DFT-r2SCAN predicts that the 119Sn Mössbauer effect in indium tin antimonide (In12Sn3Sb) (space group P4/mmm) has a mean isomer shift against CaSnO3 or SnO2 of 2.77 mm/s.